Crystal  Space group  Case  Functional  Result
beta-Ga2O3  C2/m  Be on Ga's site next to Fe on Ga's site, charge -1, spin 5/2, on the Ga site with 4 O at a mean 1.84 Å and the Ga site with 6 O at a mean 2.00 Å, about C1 symmetry, nucleus: Be with 4 O at 1.65 to 1.81 Å, part of the defect, 3.17 Å from the atom with the most spin  DFT-HSE06  isotropic ⁹Be hyperfine coupling a -0.29 MHz; axial ⁹Be hyperfine coupling b (A∥ = a + 2b) -0.37 MHz; quadrupole coupling eQVzz/h of ⁹Be 0.36 MHz; field-gradient asymmetry η 0.47; net spin on the atom (in its Voronoi cell) 0.007 electrons; net s spin on the atom (in its PAW sphere) 0.001 electrons
C  Fd-3m  Be on C's site, charge 0, spin 1, about Cs symmetry, nucleus: Be with 4 C at 1.61 to 1.74 Å, part of the defect, 1.74 Å from the atom with the most spin  r²SCAN on HSE06 geometries  isotropic ⁹Be hyperfine coupling a 2.98 MHz; axial ⁹Be hyperfine coupling b (A∥ = a + 2b) 1.58 MHz; quadrupole coupling eQVzz/h of ⁹Be -1.59 MHz; net spin on the atom (in its Voronoi cell) 0.194 electrons